Calculated properties

| crystal | space group | method | lattice parameter a [Å] | cell length b [Å] | cell parameter along the c axis [Å] | mass per unit volume [g/cm^3] | average distance from each atom to its closest neighbor [Å] | smallest first-neighbour distance of nitrogen [Å] |
|---|---|---|---|---|---|---|---|---|
| Zr3MoN4 | Cmmm | DFT (PBEsol) | 6.296 | 8.973 | 3.193 | 7.837 | 2.236 | 2.225 |